| Crystal | Symmetry | Method | Result |
|---|---|---|---|
| rhombohedral K2Ba2Pt | R3m, No. 160 | r2SCAN+rVV10 | density 3.32 g/cm³; energy above competing phases 62 meV/atom; cohesive energy 2.82 eV/atom; states at Fermi level 0.73 per eV per atom |
| monoclinic Sn(TeO3)2 | Pc, No. 7 | r2SCAN meta-GGA | density 5.43 g/cm³; cohesive energy 4.06 eV/atom |